Computed values

| compound | symmetry | functional | calculated band gap [eV] |
|---|---|---|---|
| NaNiVO4 | Imma | HSE06 | 4.3 |